Computed values

With HSE06, we obtain for Li₂BeF₄ (dilithium tetrafluoroberyllate) (Pnma) a theoretical minimum direct band gap of 11.05 eV.
With HSE06, we obtain for LuTlSe₂ (R3̄m) a theoretical minimum direct band gap of 2.51 eV and a theoretical band gap including spin-orbit coupling of 1.28 eV.
With HSE06, we obtain for NaMgPO₄ (sodium magnesium orthophosphate) (P2₁/c) a theoretical minimum direct band gap of 6.55 eV.
Calculations on MgZnGe2Te4 (P3m1) with HSE06 yield a theoretical minimum direct band gap of 1.88 eV.